a shorted FeCAP made of (001)-oriented Pca21 Hf0.5Zr0.5O2 and Mo(110) electrodes (single-domain ordered alloy film of 8 cation planes at a biaxial strain of +1%, atomically sharp contacts to bcc molybdenum strained to match it, polarization with respect to the cubic fluorite phase) was studied in r2SCAN+rVV10 (remark: this method missed its lab check; includes any change in the interface's bonding), where its electron barrier change ΔΦ_n upon polarization switching (away from the electrode minus toward it) equals 0.39 eV, its ferroelectric modulation of the electron barrier height after scaling to a thick film (polarisation away from minus towards the electrode) equals 0.41 eV and its effective charge-screening length l_eff equals 0.036 Å.
Within PBEsol on r2SCAN+rVV10 geometries, a shorted FeCAP made of (001)-oriented Pca21 Hf0.5Zr0.5O2 and W(111) electrodes (single-domain cation-ordered film of 8 cation layers, sharp interfaces, bcc W electrodes strained to the film lattice, P relative to cubic fluorite) (remark: the same calculation in r2SCAN+rVV10 missed its lab check; the electrode is strained by up to 6.7%; includes any change in the interface's bonding) is found to have an electron barrier change ΔΦ_n upon polarization switching (away from the electrode minus toward it) of -0.58 eV.
Within PBEsol on r2SCAN+rVV10 geometries, a short-circuited Ir(001)/BaTiO3(001)/Ir(001) capacitor with a tetragonal P4mm film (17 cation planes thick, ending in TiO2, fcc Ir strained to fit the film, abrupt single-domain model) (remark: the same calculation in r2SCAN+rVV10 missed its lab check; carriers spilled into the film in r2SCAN+rVV10, so barriers and fields reflect a pinned band edge, not the interface; includes any change in the interface's bonding) is found to have an electron barrier change ΔΦ_n upon polarization switching (away from the electrode minus toward it) of 0.59 eV.
a w-Al0.67Sc0.33N(0001) capacitor (Pt(111) electrodes, shorted, V = 0) (8 cation planes thick, ordered alloy with zigzag chains of the rarer cation, fcc Pt strained to fit the film, abrupt single-domain model, with 1/3 N removed and 1/3 O added for each outermost cation at its top interface, at the top electrode) was studied in PBEsol on r2SCAN+rVV10 geometries (remark: the same calculation in r2SCAN+rVV10 missed its lab check; includes any change in the interface's bonding), where its electron barrier change ΔΦ_n upon polarization switching (away from the electrode minus toward it) equals 0.50 eV.